Computed values

r2SCAN+rVV10 gives an unsupported (1̄11) nanosheet comprising 8 cationic layers of m-Hf₀.₅Zr₀.₅O₂ (P21/c) (Hf and Zr in alternate planes, in-plane lattice relaxed, with areas as cut, bare) (remark: not checked against measurements) a mean bond distance from O to its 2 nearest-neighbor cations at the surface where the vacuum level is lower of 1.97 angstrom, an average QTAIM atomic charge of O coordinated to 2 cations at the surface with the lower vacuum level of -1.20 e, a mean bond distance from O to its 3 nearest-neighbor cations at the surface where the vacuum level is lower of 2.14 angstrom, an average QTAIM atomic charge of O coordinated to 3 cations at the surface with the lower vacuum level of -1.33 e, a mean bond distance from O to its 4 nearest-neighbor cations at the surface where the vacuum level is lower of 2.19 angstrom and an average QTAIM atomic charge of O coordinated to 4 cations at the surface with the lower vacuum level of -1.36 e.
r2SCAN+rVV10 gives a free-standing (110) film of 6 cation layers cut from tetragonal (P42/nmc) ZrO2 (indexed on a 3.6 × 3.6 × 5.2 Å cell, with 1 × (O added as a peroxide) on each face per 26 Å² cell) (remark: not checked against measurements; it may have no barrier to the lower form; only metastable) a mean d(M–O_2c) at the surface of 2.03 angstrom, an avg. Bader charge of surface O (CN = 2) of -1.23 e, a mean d(M–O_4c) at the surface of 2.24 angstrom, an avg. Bader charge of surface O (CN = 4) of -1.34 e, a mean bond length of peroxide O bound to 2 cations (at the surface) of 2.24 Å and a mean Bader charge of peroxide O bound to 2 cations (at the surface) of -0.69 e.
r2SCAN+rVV10 gives a slab model of the tetragonal HfO₂ (001) surface (P42/nmc, free-standing, 3 cation layers) (indexed on a 3.6 × 3.6 × 5.2 Å cell, bare, held to its symmetry) (remark: not checked against measurements; keeps its phase only while its symmetry is held) a mean d(M–O_2c) at the surface of 2.01 angstrom, an avg. Bader charge of surface O (CN = 2) of -1.26 e, a mean d(M–O_4c) at the surface of 2.24 angstrom and an avg. Bader charge of surface O (CN = 4) of -1.32 e.